Calculated properties

Within PET-MAD-S 1.6+D3(BJ) (machine-learned potential), a sheet of At (Cmce) (2 layers) is found to have a cleavage energy of 0.27 J m-2.

Within rVV10, a sheet of monoclinic In3Ga5Se4S4 (Pm) (2L) is found to have a cleavage energy of 0.32 J m-2.

Within r²SCAN+D3(BJ), a sheet of trigonal PdSeS (P3m1) (3L) is found to have a cleavage energy of 0.65 J m-2.

A sheet of 1T-HfS2 (P-3m1) (2 layers) was studied in PET-OMAD-S+D3(BJ) (machine-learned potential), where its cleavage energy equals 0.69 J m-2.

A sheet of rhombohedral SnHgSe2 (R3m) (3L) was studied in LDA, where its cleavage energy equals 0.34 J m-2.

A sheet of monoclinic SnTiNb2S8 (C2) (1-layer-thick film) was studied in BEEF-vdW, where its cleavage energy equals 0.24 J m-2.

A sheet of monoclinic Hf3S2Se3Te (Cm) (2L) was studied in HSE06+D3, where its cleavage energy equals 0.24 J m-2.

Within PET-OMat-S+D3(BJ) (machine-learned potential), a sheet of rhombohedral ScAlCl6 (R3) (1-layer-thick film) is found to have a cleavage energy of 0.18 J m-2.

Within r²SCAN+D3(BJ)-ATM, a sheet of monoclinic NbSe2Br2 (C2/m) (1-layer-thick film) is found to have a cleavage energy of 0.21 J m-2.

A sheet of trigonal Y2GeCl2 (P-3m1) (2L) was studied in HSE06+D3, where its cleavage energy equals 0.18 J m-2.

Within rev-vdW-DF2, a sheet of BiTeCl (P63mc) (2 layers) is found to have a cleavage energy of 0.31 J m-2.

Within rev-vdW-DF2, a sheet of Ge2Sb2Se5 (P-3m1) (2 layers) is found to have a cleavage energy of 0.32 J m-2.